formula, space group, theory, G-modulus [GPa], Young's modulus of elasticity [GPa]
CsB3H, #139, r²SCAN+rVV10, 23, 59
ScSbSe3, #70, r²SCAN+rVV10, 25, 62
Sr23CdSi8O40, P4, r2SCAN, 49, 113
SnMgNaKSe4, #82, r²SCAN+rVV10, 10, 26
Hf5Mg4Sc11As20, #87, r2SCAN, 61, 150
Zn6Zr2SrNa, #160, r²SCAN+rVV10, 24, 59
ZnNi3N, #221, PBEsol, 78, 210
V2NaO5, #12, r2SCAN, 33, 83